Simulation summary

According to r2SCAN+rVV10, a polar o-phase (Pca21) Hf0.5Zr0.5O2 (001) film with 6 layers of metal ions and vacuum on both sides (alternating hafnium and zirconium planes, polar c axis, 1 HCl taken up for every 26 Å² of each face, faces designated by the polarization as cut) (remark: not checked against measurements; the film left that phase as it relaxed, and what it became depends on the search) has an average M–(μ_2-OH) bond length at the P+ surface of 2.07 Å and a mean q_Bader of OH bound to 2 cations (P+ surface) of -0.65 e. At the HISS level, interstitial O near the interfaces of the HfO2/SiO2 stack on Si(001) (depth 0.6 Å in Si at interface 1 (top (001) Si face against SiO2), bonded to 2 Si in charge state 0 and to 2 Si in charge state -2) (remark: one site in one model; not converged with the cell's size; the same calculation in HSE06 missed its lab check) shows a U_eff = E(q+1) + E(q−1) − 2E(q) at q = -1 of -3.79 eV. At the r²SCAN level, an In atom (bonded to 5 O; 3.77 Å from the defect) at an O vacancy (charge +2; the missing O was bonded to 2 In, 1 Ga and 1 Zn; nearest metals Zn at 2.2 Å, In at 2.5 Å, In at 2.6 Å, Ga at 3.0 Å and Ga at 3.3 Å) in a-InGaZnO4 at a low density of 5.53 g/cm³ (remark: such values missed their lab check, which had only other elements; a learned potential made the glass; includes a lasting rearrangement of the glass) shows a C_Q(¹¹⁵In) of 318 MHz and an asymmetry parameter η of the electric field gradient tensor of 0.71. According to r2SCAN + Boltzmann transport with a constant mean free path, L21 Au2ZrIn (r2SCAN-relaxed structure) (remark: this method missed its lab check) has a low-field Hall coefficient R_0 at T = 295 K of -4.50 ×10⁻¹⁰ m³/C. At the PBE0-D3(BJ)//ωB97X-D3(BJ) level, the gas-phase ion-pair formation e⁻ + V(O)Me3 → VMe3⁺ (rearranged) + O⁻ + e⁻ (remark: not checked against measurements) shows a thermodynamic threshold (T = 0 K) of 11.44 eV. According to HSE06 + transition-state theory with a kT/h prefactor, nitrogen vacancy (V_N) in the vicinity of the Si3N4/Si(001) interface (2.1 Å into the amorphous Si3N4 from interface 1, total charge +1, reaction: among the atoms of the N vacancy + H2, a step that breaks Si-Si and H-H and forms Si-H and Si-H) (remark: one path at one site in one model; a more direct path may be much lower; not checked against measurements) has a log10(k_forward [s⁻¹]), ZPE included, at 125 °C of -1.7, a log10(k_forward [s⁻¹]), ZPE included, at 400 °C of 4.5, a common logarithm of the zero-point-corrected back-reaction rate in s⁻¹ at 125 °C of -15.9 and a common logarithm of the zero-point-corrected back-reaction rate in s⁻¹ at 400 °C of -3.9. According to LAK on r2SCAN geometries, an O atom (bonded to 4 In at 2.11 to 2.21 Å) (the higher in coupling of 2 such) in a-In2O3 (pristine, quenched model 2) (remark: such values missed their lab check; a learned potential made the glass) has a C_Q(¹⁷O) of 1.92 MHz. According to ωB97M-V/SMD//B3LYP-D4, Ge–O bond cleavage in GeH2(GeH3)–OH (germanium cluster model) by HCl in aqueous solution (3 additional explicit water molecules, 1 M preassociated etchant, associative pathway) (remark: this method missed its lab check; no saddle was found, so a constrained structure stands in for it; in ωB97M-V/SMD it lies below a neighboring minimum, so is no barrier from that side) has a ΔG_TS2 relative to the free reactants (Ge-O breaking, T = 25 °C) of -8.0 kJ mol⁻¹.